First-principles data

According to GGA-PBEsol, Fe_i diffusion in Ga1 In1 O4 Zn1 [No. 10] (with its cations ordered, path: the lowest for long-range travel along one line, charge +3) (remark: the supercell may bias an open shell's anisotropy; not checked against measurements) has a lowest principal value of the elastic dipole difference, saddle point minus orientation-averaged ground state (positive = expansive) of -3.4 eV, an intermediate principal component of the activation elastic dipole, saddle point minus orientation-averaged ground state (positive if it expands the crystal) of 0.0 eV and a largest eigenvalue of ΔP_ij = P_ij(saddle) − ⟨P_ij(ground state)⟩ averaged over orientations (positive for lattice expansion) of 5.1 eV. At the r2SCAN+rVV10 level, the reaction SiH2* → SiH* + H* (decomposition of an adsorbed fragment; the group's H moves to a surface Si atom that is two bonds from its site) bridging the two atoms of one dimer (Si and Si) on otherwise clean silicon(001)-2×1, strained by +3.0% in-plane (2.51 nm² cell) (remark: a bare dimer is flat rather than buckled in some state; on this stretched face a flat dimer may be lower; the path was followed in a higher electronic state) shows a H–Si distance for the bond formed in the reaction, in the product of 1.49 angstrom. At the scalar-relativistic r2SCAN level, the Zn–Se pair (neutral atoms, isolated) (lowest electronic state found, positive if the Se end is positive) shows a permanent dipole moment (PDM) at R = 0.25 Å of 4.39 D, a permanent dipole moment (PDM) at R = 0.3 Å of 0.42 D, a permanent dipole moment (PDM) at R = 0.35 Å of 0.46 D, a permanent dipole moment (PDM) at R = 0.4 Å of 0.62 D, a permanent dipole moment (PDM) at R = 0.45 Å of 2.92 D and a permanent dipole moment (PDM) at R = 0.5 Å of 1.81 D. According to DD-PBE0 on HSE06 geometries, antimony incorporated on the nitrogen sublattice (Sb_N) in wurtzite GaN (charge +2, spin 1, about C1 symmetry) (remark: the ground state is unsure) has a summed spin population Σρ(Ga) of 0.31 electrons, a summed spin population Σρ(N) of 0.89 electrons and a summed spin population Σρ(Sb) of 0.80 electrons. At the r²SCAN level, an O atom (neighbours Zn at 1.92 Å (which has 3 O), Zn at 1.95 Å (4 O), Zn at 1.97 Å (4 O), Zn at 2.11 Å (4 O); 3.3 Å from the defect) at an O vacancy holding one H (charge 0; as H on metal; the missing O was bonded to 2 In and 1 Zn; nearest metals In at 2.3 Å, Zn at 2.5 Å, Zn at 2.6 Å, In at 2.7 Å and In at 2.8 Å) in amorphous In-Zn oxide (In:Zn = 1:5) (remark: a learned potential made the glass; the structure isn't a minimum in HSE06; this form is never the stable one in HSE06) shows an integrated s spin density within the atom's PAW sphere of 0.003 electrons and a l = 1 projected spin population in the atom's PAW augmentation sphere of 0.049 electrons. At the HSE level, an oxygen vacancy paired with a titanium vacancy (V_O–V_Ti) in tetragonal SrTiO3 (charge -1, spin 1/2, on the O site with 4 Sr and 2 Ti at a mean 2.49 Å, about C1 symmetry, nucleus: O with 1 Ti at 2.00 Å and 4 Sr at 2.49 to 3.06 Å, with the most spin) (remark: this charge is never the stable one; some of the distortion may be the host's own) shows a ¹⁷O Fermi contact term of -37.8 MHz, an anisotropic part b of the ¹⁷O hyperfine interaction (A∥ = a_iso + 2b) of -114 MHz, a ¹⁷O NQCC of -13.3 MHz, an electric field gradient asymmetry parameter of 0.15, a ∫(ρ↑ − ρ↓) dV over the atom's Voronoi cell of 0.764 electrons and a PAW-sphere s spin population of the atom of 0.010 electrons. According to binary-encounter-Bethe (BEB) theory on Hartree-Fock orbitals with an ωB97M-V threshold, gaseous SiClBr2 (name: dibromochlorosilyl radical) (remark: not checked against measurements) has a total electron-impact ionization cross section at 70 eV of 13.4 Å², a total electron-impact ionization cross section at 100 eV of 12.6 Å², a total electron-impact ionization cross section at 200 eV of 9.50 Å², a total electron-impact ionization cross section at 500 eV of 5.33 Å² and a total electron-impact ionization cross section at 1000 eV of 3.17 Å². At the HSE level, F on O's site in HfZrO4 [Cmmm] (on the 4g site with 1 Hf + 2 Zr neighbours at a mean 2.10 Å, with the pure elements as reservoirs) (remark: a lower state may be missing; not checked against measurements) shows an energy of defect formation with the Fermi level at the gap centre of -1.03 eV, a q minimizing the formation energy E_f(q) at E_F = E_g/2 above the VBM of 1 e, a formation energy in the +1 charge state with the Fermi level at the valence band maximum of -3.69 eV, a formation energy in the 0 charge state with the Fermi level at the valence band maximum of 1.42 eV and a formation energy in the -1 charge state with the Fermi level at the valence band maximum of 6.67 eV. According to DD-PBE0 on HSE06 geometries, arsenic incorporated on the silicon sublattice paired with interstitial oxygen (As_Si–O_i) in 4H-SiC (4H polytype, charge 0, spin 1/2, on the quasi-cubic site of Si, about C1 symmetry, nucleus: Si with 1 O at 1.63 Å and 3 C at 1.85 to 1.87 Å, with the most spin) (remark: this charge is never the stable one; probably depends on the cell's size; the isotropic part lacks core polarization) has a ²⁹Si isotropic hyperfine coupling constant of -106 MHz and a b(²⁹Si) (A∥ = a + 2b) of -17.9 MHz. At the CCSD(T)//ωB97X-D3(BJ) level, the gas-phase ion-pair formation e⁻ + GaMe2Cl → GaMeCl⁺ + CH3⁻ + e⁻ (remark: not checked against measurements) shows a 0 K thermochemical threshold energy of 10.17 eV. According to HSE06 on r2SCAN geometries, interstitially incorporated Mg in amorphous Si3N4 (charge 0, mean over cells' lowest sites) (remark: not checked against measurements; a learned potential made the glass; the guest binds to a flaw of the glass in some cells) has a solution energy relative to an isolated Mg atom of -2.57 eV. According to harmonic transition-state theory on rev-vdW-DF2, the reaction Rh(CO)* → Rh* + CO* on Rh(111) precovered with 9.9 AlCl per nm² (1.01 nm² cell) (remark: this method missed its lab check on clean surfaces' barriers; the layer rearranges into a higher form than its reference, and a lower one may exist; an adsorbed state may be short-lived) has a log10 of the reverse rate constant in s⁻¹ at 300 °C, per site at unit coverages of 7.9. At the r2SCAN+rVV10 level, a C atom (bonded to 3 H and C; one of 2 alike) of intact adsorbed AlMe2(OiPr) on (2×2)-O_hcp/Ru(0001) at θ_O = 0.25 (coverage 0.99 per nm²) shows a C-H bond distance of 1.09 angstrom, a C-C bond distance of 1.52 angstrom and a height relative to the topmost heavy atom of the surface before adsorption of 2.7 angstrom. According to rev-vdW-DF2, the band of the bend of OH bonded to two Al (the highest in wavenumber of 3 such; one mode per cell) at the reacting site after the step O-H* + SiMe3Cl → O-SiMe3* + HCl on hydroxylated α-Al2O3(0001) (15.3 bridging OH/nm²) (1.4 nm² cell) (remark: such values missed their lab check in r2SCAN+rVV10; the product may have lower forms) has a harmonic vibrational frequency of 1041 1/cm. According to transition-state theory on HSE06-D3(BJ)//r2SCAN+rVV10 with a ωB97M-V cluster correction, the etch step (*Si)2SiF2 + HF(g) → (*Si)SiF3 + *SiH (HF breaking the Si-Si back bond; once the site has reacted with 1 HF) on Si0.5Ge0.5(100)-2×1 with one H saturating the dangling bond of each dimer atom (at the Si that starts bonded to F at 1.60, F at 1.61, Si at 2.34 and Si at 2.35 Å, whose 2.35 Å bond breaks, 1.22 nm² cell) (remark: r2SCAN+rVV10 missed its lab check on barriers; a lower path may exist; one random arrangement of the alloy) has a log10(r/s⁻¹) for barrier crossing per vacant site from the gas at 1 Torr and 25 °C of -21.4, a log10(r/s⁻¹) for barrier crossing per vacant site from the gas at 1 Torr and 250 °C of -10.9, a log10(r/s⁻¹) for barrier crossing per vacant site from the gas at 1 Torr and 600 °C of -5.2, a log10 of the forward rate constant (s⁻¹) at 25 °C, starting from the adsorbed reactant of -16.0 and a log10 of the forward rate constant (s⁻¹) at 250 °C, starting from the adsorbed reactant of -4.0. At the r2SCAN+rVV10 level, a parallel bilayer of CdI2-type ZnCl2 on H-MoTe2 in AbA AbC stacking (sites lettered from the bottom, anions in capitals, strained to a common lattice) (remark: not checked against measurements) shows a ΔE relative to AbA BcA stacking of 55.16 meV per unit cell, an interlayer distance between facing atomic planes of 3.973 angstrom and an electrostatic potential jump from the vacuum below to the vacuum above of 71.1 mV. At the LAK on r2SCAN geometries level, an O atom (bonded to 1 In, 2 Ga and 1 Zn at 1.89 to 2.21 Å) in non-crystalline In–Ga–Zn oxide with [In]:[Ga]:[Zn] = 3:1:1 (defect-free, quenched sample 4) (remark: such values missed their lab check; a learned potential made the glass) shows a ¹⁷O C_Q of -3.04 MHz. According to scalar-relativistic r2SCAN, the Cu–Hf pair (neutral atoms, isolated) (lowest electronic state found, relative to the separate atoms) (remark: not checked against measurements; lacks spin-orbit coupling, which matters here) has a two-body interaction energy at 1 Å separation of 140.6 eV, a two-body interaction energy at 1.1 Å separation of 85.52 eV, a two-body interaction energy at 1.2 Å separation of 52.14 eV, a two-body interaction energy at 1.3 Å separation of 31.77 eV, a two-body interaction energy at 1.4 Å separation of 19.34 eV and a two-body interaction energy at 1.5 Å separation of 11.58 eV. At the r2SCAN+rVV10 level, the reaction Ge-O + H2 → Ge-H + H-O of one molecule with one Ge-O bond in GeO2 glass (at one 1.76 Å bond picked as typical, with the attacked Ge bonded to 4 O, and the leaving O to 2 Ge at an angle of 126° to the bond) (remark: a learned potential made the glass; reducing the cations instead may be far more favourable) shows a zero-point energy (ZPE) contribution to the transition state energy, referenced to the isolated molecule and the empty glass of 0.11 eV and a ZPVE contribution to the reaction energy ΔE_r (w.r.t. the gas-phase reactant and guest-free glass) of 0.24 eV. According to r2SCAN+rVV10, the polar Pca2₁ phase of Hf0.5Zr0.5O2 with 6.25 cat.% La and compensating vacancies on 1.56% of O sites ((001) film at +3% biaxial strain, one quasi-random Hf15Zr15La2O63 cell) (remark: not checked against measurements) has a mean static dielectric constant at fixed strain of 28.4, an out-of-plane static dielectric constant at fixed strain of 30.1, an average high-frequency dielectric constant ε_∞ of 4.82, an ε_aa(0) at fixed strain, a being the long axis of 22.2, an ε_22^S (static) of 32.9 and an ε_c at fixed strain (static, polar axis) of 30.1. At the TASK on r2SCAN+rVV10 geometries level, a wurtzite Al0.67Sc0.33N(0001) capacitor with short-circuited Mo(110) electrodes (10 cation planes thick, ordered alloy with zigzag chains of the rarer cation, bcc Mo strained to fit the film, abrupt single-domain model) (remark: the same calculation in HSE06 missed its lab check) shows an electron SBH at the interface on the tail side of the polarization vector of 1.35 eV, a conduction-band offset from the electrode Fermi level (P toward the interface) of 1.79 eV, a hole Schottky barrier height with polarization pointing away from the interface of 2.62 eV and a p-type SBH (polarization into the interface) of 2.18 eV. At the r2SCAN+rVV10 level, a top Ga atom (originally bonded to 3 F and 2 O) carrying 2 Me2amd (the surface has 2 F fewer; Me2amd = N,N'-dimethylacetamidinate) on fluorinated beta-Ga2O3(010), 11.6 F/nm² (1.37 nm² cell) (remark: a state may be metastable; the surface is metastable, as it has a lower form) shows a Bader net atomic charge (NAC) of Ga of 1.96 e, a Σq_Bader over the ligands of -0.83 e, an outward displacement of the Ga atom of 0.18 angstrom, a minimum bond length of the Ga atom to the surface of 1.86 angstrom and a number of remaining Ga–surface bonds of 3. At the ωB97M-V//PBE0-D3(BJ) level, the gas-phase reaction Rh(EtCp)(chd) → Rh(chd) + EtCp (chd: 1,3-cyclohexadiene) (remark: not checked against measurements; unsure, as CCSD(T) disagrees; a structure keeps a stray imaginary mode) shows a Δ_rH(298 K) of 431.4 kJ mol⁻¹. At the r2SCAN-D4/SMD//B3LYP-D4 with no outer waters and a literature proton hydration energy level, the aqueous-phase conversion of [V(OH)2(H2O)4]⁺ to [V(OH)3(H2O)3] with release of H⁺ (remark: the same calculation in ωB97M-V/SMD missed its lab check; the method's mean absolute error on like measurements is 4.0 log units) shows a pK_a at 25 °C of 8.1. According to vdW-DF2, dicobalt hexacarbonyl tert-butylacetylene adsorbed on bare W(110) (coverage 0.67 per nm², intact) (remark: partly dissociated, with a bond stretched by over 18%) has a closest bonding distance of adsorbate C to surface W of 2.12 angstrom. At the r2SCAN-D4//ωB97X-D3(BJ) level, the gas-phase dissociation P(CF3) → P + CF3 (remark: not checked against measurements) shows a bond dissociation energy at 0 K of 2.55 eV. At the r²SCAN level, interstitial arsenic (As_i) in cubic CaF2 (remark: a lower state may be missing; the spin is unsure) shows a number of unpaired electrons (q = +4) of 1, a number of unpaired electrons (q = +3) of 0.0, a number of unpaired electrons (q = +2) of 1, a number of unpaired electrons (q = +1) of 0.0, a number of unpaired electrons (q = 0) of 1 and a number of unpaired electrons (q = -1) of 0.0. At the ωB97M-V//r2SCAN+rVV10 level, the reaction pyrrole → NC4H4* + H* (by N-H scission, opening one of the surface's Si-N bonds) on amorphous Si3N4 with 4.3 NH2 and 4.3 NH per nm² (1.16 nm² cell) (remark: not checked against measurements; its edge-sharing tetrahedra may be unusually reactive; one patch of a glass that a learned potential made; the slab has a lower form) shows a ΔE, separated reactants → adsorbed products, annealed surface of -0.73 eV. According to B2GP-PLYP-D3(BJ)//ωB97X-D3(BJ), gaseous NiHF (name: fluorohydridonickel) (remark: not checked against measurements) has an adiabatic ionization energy (AIE) including structural rearrangement of the cation of 7.58 eV. According to optB88-vdW//PBE0-D3(BJ), the gas-phase reaction Al(Me-amd)Cl2 → Al(CH3)Cl2 + CH3NCNCH3 (Me-amd: N,N'-dimethylacetamidinate) (remark: the same calculation in ωB97M-V missed its lab check on main-group barriers; the saddle lies below the separated products; a bond opens before this saddle, over an unknown barrier) has an activation enthalpy at 298 K (one step) of 226.6 kJ mol⁻¹. According to rev-vdW-DF2, substitutional Cu at the Si site 3.3 Å below the Ni/Si-terminated NiSi(010) surface (axes b < a < c) has a Cu z-coordinate relative to the top atoms of the clean slab (positive towards vacuum) of -3.25 angstrom, a Cu displacement from the ideal lattice site of 0.08 angstrom, a d_min(Cu–Ni) of 2.41 angstrom, a d_min(Cu–Si) of 2.51 angstrom, a net Bader charge of Cu of 0.03 e and a maximum host-atom displacement Δr_max of 0.21 angstrom. At the LC-ωPBE-D3(BJ)/SMD//B3LYP-D4 level, the reaction of H2O with GeHF(SiH3)2 in water to give GeHF(OH)(SiH3) and SiH4 (undissociated molecules at 1 mol/L in pure water, no explicit solvent) (remark: checked against only a few measurements) shows a Δ_rG(25 °C) of -25.9 kJ mol⁻¹.